| Formula | Case | Method | Remark | Adsorption energy, defined as E(adsorbate/surface) − E(surface) − E(free adsorbate) [eV] |
|---|---|---|---|---|
| trifluoroacetylacetone (enol) adsorbed on amorphous SiO2 with 4.1 OH per nm² | intact molecule, surface coverage 0.69 nm^-2 | rev-vdW-DF2//r2SCAN+rVV10 | the same calculation in r2SCAN+rVV10 missed its lab check; one small patch, and a learned potential made the glass; the surface is metastable, as it has a lower form | -0.91 |
| AlMe2Cl adsorbed on bare Si(111), with adatoms and rest atoms (2×2) | coverage 0.65 per nm², intact | HSE06-D3//r2SCAN+rVV10 | the same calculation in r2SCAN+rVV10 missed its lab check; partly dissociated, with a bond stretched by over 18%; counts from the monomer, though the vapour can be largely dimers; at best metastable, as a reacted form is lower in r2SCAN+rVV10 | -1.77 |
| OH on clean monoclinic HfO2(001) | intact molecule, surface coverage 0.95 nm^-2 | HSE06-D3//r2SCAN+rVV10 | not checked against measurements; the surface is metastable, as it has a lower form; a bond of the surface opens | -2.58 |
| AlH3(NEtMe2) adsorbed on hydroxylated α-Al2O3(0001), with 15.3 bridging OH per nm² | coverage 0.73 per nm², intact | HSE06-D3//r2SCAN+rVV10 | not checked against measurements | -1.26 |